Calculated properties

Ge (Fd-3m), Al on Ge's site at the perfect screw dislocation, Burgers vector 1/2⟨110⟩, line along ⟨110⟩, core structure: glide set, reconstructed with a double period, one defect per 16.1 Å of line; DFT-r2SCAN; distance from Al to its nearest atom (at the core, charge -1): 2.46 Å; Löwdin charge of Al (at the core, charge -1): 0.18 e; distance of its best site from the core's centre (charge -1): 4.1 Å; excess Voronoi volume of its best site in the clean core (charge -1): 1.6 %
amorphous mixed oxide of indium, gallium and zinc in the atomic proportions 2:1:2, Ga atom (bonded to 4 O; 3.54 Å from the defect) at an O vacancy (charge +2; the missing O was bonded to 2 In and 1 Zn; nearest metals In at 2.2 Å, In at 2.3 Å, Zn at 2.5 Å, Zn at 2.9 Å and Ga at 3.5 Å); HSE06 on r²SCAN geometries (remark: such values missed their lab check; a learned potential made the glass); quadrupole coupling C_Q of ⁷¹Ga: 25.0 MHz
Si3≡Si• dangling bond near the HfSiO₄/Si(001) interface, 0.5 Å into the Si from interface 2, the lower (001) face of Si against HfSiO4, total charge 0, reaction: Si• + H2 → Si-H + H; DFT-HSE06 (remark: one path at one site in one model; an end point may not be fully relaxed; this method missed its lab check); reaction energy from separated reactants to separated products: 1.08 eV
wurtzite Al₀.₆₇Sc₀.₃₃N(0001) film sandwiched between two Pt(111) electrodes under short-circuit boundary conditions, 8 cation planes thick, ordered alloy with zigzag chains of the rarer cation, fcc Pt strained to fit the film, abrupt single-domain model, with Hf in place of all the outermost cations at its top interface, at the top electrode; spin-polarized r²SCAN+rVV10 on geometries relaxed without spin (remark: the same calculation in r2SCAN+rVV10 missed its lab check; includes any change in the interface's bonding); change in the electron barrier on polarization switching (pointing away from the electrode minus toward it): 1.51 eV
Ru(101̄0) + 13.1 S/nm² (adsorbed on the bare surface), reaction S(g) → S(surface), 0.92 nm² surface cell; rev-vdW-DF2//r²SCAN+rVV10 (remark: r2SCAN+rVV10 missed its lab check; a rebuilt layer, which a real surface needn't reach; r2SCAN+rVV10's magnetism here may be an artefact); mean reaction energy (from zero up to this coverage): -4.86 eV
zinc-blende GaP (F4̄3m, cubic), point defect Cl_{P}, net charge +2 e; PBEsol (partly with r²SCAN force constants) + T-matrix (remark: not checked against measurements; the defect's scattering is probably a little low; a charged defect's resonance can depend on the cell's size); lowest resonant phonon-scattering frequency (sharp or broad, from the scattering phase shifts): 2.4 THz
α-quartz SiO2(10-10) with 7.6 vicinal silanols per nm², ordered monolayer of the aminosilane C12H29NSi (O-H* + R-SiMe2(NMe2) → O-SiMe2R* + HNMe2, R = octyl), 2.55 molecules per nm², 2 per cell; optB88-vdW on rev-vdW-DF2 geometries (remark: not checked against measurements); reaction energy per molecule (from the uncoated surface and the gas, negative if favourable): -1.49 eV
reaction IrCp(CO)2* → Ir(cyclo[CCHCHCHCH])(CO)2* + H* on Ir(111) precovered with 1.2 (Cp) per nm², surface cell area 1.61 nm²; harmonic transition-state theory on RPBE//rev-vdW-DF2 (remark: may be too fast, as any rise to the separated fragments isn't counted); log10 of the reaction probability per collision from the gas (300 °C, if the layer doesn't block it): -2.0
Cu substituting for Si at the coincidence interface of tetragonal MoSi2(110) with Ti(0001), one solute atom per 0.71 nm², matched at 4:9 surface cells, rotated by 0.1°, Ti strained by 2.8% and 2.5%; DFT-PBEsol (remark: the same calculation in r2SCAN missed its lab check; an idealized interface, with no sites tried inside the Ti; a lower structure may exist; a lower, rearranged form isn't counted; the conductor would break within itself first); Rice-Wang change in the work of separation per solute atom (negative if embrittling) (solute on the MoSi2 fracture surface): -0.85 eV
periclase (MgO), (Li_{Mg} + Li_{Mg}) complex, charge -1, spin 1/2, about C2v symmetry, nucleus: Mg with 6 O at 2.06 to 2.14 Å, 4.78 Å from the atom with the most spin, mean of 2 alike; DFT-HSE06 (remark: HSE06, which gave the structure, may spread the hole too far; the isotropic part lacks core polarization); isotropic ²⁵Mg hyperfine coupling a: 0.40 MHz; axial ²⁵Mg hyperfine coupling b (A∥ = a + 2b): -0.10 MHz
pre-reaction complex of the gas-phase protolysis CuCl + CH₃CH₂OH → Cu(CH₃CH₂O) + HCl, multiplicity = 1; PBE0-D3(BJ)//ωB97X-D3(BJ) (remark: not checked against measurements); enthalpy at 298 K relative to the separated reactants: -122.3 kJ/mol
amorphous mixed oxide of indium, gallium and zinc in the atomic proportions 3:2:1, In atom (bonded to 6 O; to 5 O without the defect; 3.97 Å from the defect) at an O vacancy (charge 0; the missing O was bonded to 1 In and 2 Ga; nearest metals Ga at 1.5 Å, Ga at 1.7 Å, In at 2.7 Å, Ga at 3.3 Å and Zn at 3.6 Å); DFT-r2SCAN (remark: such values missed their lab check, which had only other elements; a learned potential made the glass); quadrupole coupling C_Q of ¹¹⁵In: 232 MHz; field-gradient asymmetry η: 0.64